Calculated properties

Calculations on an O atom (bonded to 1 In and 2 Ga; 3.91 Å from the defect) at an O vacancy holding two H (charge +2; as one H on metal and a hydroxyl; the missing O was bonded to 3 Zn; nearest metals Zn at 1.8 Å, Zn at 2.2 Å, Zn at 2.5 Å, Zn at 3.2 Å and In at 3.7 Å) in a-InGaZnO4 cooled at a rate of 270 × 10¹² K/s with HSE06 on r2SCAN geometries (remark: such values missed their lab check; a learned potential made the glass) yield a ¹⁷O QCC (C_Q) of 4.79 MHz.